Computed values

formula; symmetry; system; theory; remark; result
TaV2MoO6; R3; under biaxial strain of +1.6% in the (0001) plane; DFT-r2SCAN; -; average volume per atom 10.8 Å³/atom
KLaSn2O6; P4/mmm; +1.2% uniaxial strain along [100]; PBEsol+D3(BJ); -; theoretical Eg 1.38 eV
rutile MgF2; -; under biaxial strain of -1% in the (001) plane; DFT-r2SCAN; -; min. optical phonon freq. at Γ (imag. as negative) 76.95 cm-1
ReNCl; P4/nmm; -; DFT-r2SCAN; doubtful; E_form 0.20 eV/atom
Rb3RhH6; Fm-3m; at 1.5 GPa; DFT-HSE06; -; average volume per atom 15.7 Å³/atom
CaSr2RhO5; Immm; -; DFT-PBEsol; -; average volume per atom 14.0 Å³/atom
GaAlSTeSe; P1; under biaxial strain of -0.5% in the (100) plane; B3PW91; -; theoretical Eg 3.20 eV
C4S6; P2_1/c; -; PBEsol+D3(BJ); -; harmonic average of the effective mass of holes over crystal directions 1.847 m_e
Cu5Zn4Pb; P4/mmm; -; PET-OMAD-S (machine-learned potential); -; "polycrystalline shear modulus in the Voigt-Reuss-Hill approximation 10.20 GPa; Young's modulus (Voigt–Reuss–Hill average) 29.58 GPa; C11 112.1 GPa; C12 106.8 GPa; C13 83.84 GPa; C33 125.7 GPa"
Pt2CoAl3; P4/mmm; -; OFR2; -; mean density of states in a window of roughly ±0.2 eV centred on EF 0.520 states/eV per atom
cubic perovskite TlNiF3; -; -; DFT-PBEsol; not the ground state; average volume per atom 13.5 Å³/atom
Ag6PNbS8; P-4m2; -; MACE-MPA-0 (machine-learned potential); -; "C44 2.29 GPa; ν (Hill average) 0.369"
C6H4BrN3; Fdd2; -; rVV10; -; average volume per atom 11.9 Å³/atom
ordered Mg0.4Hg0.2Zn0.4S; I-4m2; constrained to the Mg2HgZn2Se5 lattice; DFT-PBEsol; -; theoretical lowest direct band-gap energy E_dir 1.055 eV
Sc5RuPd4; P4/mmm; -; DFT-PBEsol; -; average volume per atom 17.1 Å³/atom
CsLaSn2O6; P4/mmm; under uniaxial strain of -1.5% in the [001] direction, other dimensions fixed; DFT-PBEsol; -; "elastic strain energy 3.306 meV atom⁻¹; uniaxial stress (tension positive) -4.794 GPa"
Cd5Zn2Se7; R3m; +1.5% biaxial strain in the (0001) plane; DFT-r2SCAN; -; "harmonic average of the effective mass of holes over crystal directions 0.271 m_e; elastic strain energy 3.089 meV atom⁻¹; mean in-plane stress (negative in compression) 1.330 GPa"
GeCl3; R-3; P = 2 GPa; r2SCAN+D3(BJ); -; average volume per atom 25.8 Å³/atom
W2Hf2C3; C2/m; -; DFT-r2SCAN; -; theoretical Eg 0.00 eV
kesterite Cu2ZnGeTe4; -; uniaxial [001] strain of +1.5%; vdW-DF; -; theoretical Eg 0.00 eV
PtSbSe; P3m1; -; DFT-PBEsol; -; "mean density of states in a window of roughly ±0.2 eV centred on EF 0.454 states/eV per atom; average vF 7.100 10⁵ m/s; polycrystalline shear modulus in the Voigt-Reuss-Hill approximation 16.48 GPa; Young's modulus (Voigt–Reuss–Hill average) 45.87 GPa; ΔE relative to P213 76.60 meV atom⁻¹; ν (Hill average) 0.392"
GaAlS3; Cmc2_1; -2.25% (010) biaxial strain, out-of-plane dimension fixed; PBEsol+D3(BJ); -; theoretical Eg 2.58 eV
CoNi7B4; Amm2; uniaxial [001] strain of -1%; DFT-PBEsol; -; "distance from Ni to its farthest first-shell neighbor 2.693 Å; ⟨ε⊥⟩ 0.307 %"
Cr4BC; P4/mbm; -; optB86b-vdW; -; mean density of states in a window of roughly ±0.4 eV centred on EF 0.860 states/eV per atom
CaNi2AlIn; I-4m2; -; BEEF-vdW; -; E_form -0.26 eV/atom
UPd2Sn3; P6/mmm; -; PBEsol+D3(BJ); not the ground state; "mean density of states in a window of roughly ±0.2 eV centred on EF 1.502 states/eV per atom; spin polarisation near the Fermi level 69.28 %; maximum local spin moment 2.674 μ_B"
MgMnCoPt; F-43m; -; LDA (VWN); -; total magnetic moment per atom 1.08 μB/atom
CrAsSe4; C2/m; UUD spin structure; rev-vdW-DF2; -; "maximum local spin moment 2.328 μ_B; E − E(FM start) 90.46 meV per Cr atom; mean density of states in a window of roughly ±0.4 eV centred on EF 0.609 states/eV per atom; spin polarisation near the Fermi level 7.51 %"
Sc2NbVO8; Amm2; -; RPA@r2SCAN; -; E_form -3.07 eV/atom
TiCdMg2; P4/mmm; -; DFT (LDA); -; "mean density of states in a window of roughly ±0.2 eV centred on EF 0.929 states/eV per atom; average vF 3.105 10⁵ m/s"
Sr2SnSb2; Immm; -; DFT-PBEsol; -; E_form -0.78 eV/atom
ordered Lu2In0.5Ga0.5N; P-6m2; constrained to the Y4InGaN2 lattice; PET-OMat-S (machine-learned potential); -; bulk elastic modulus 61 GPa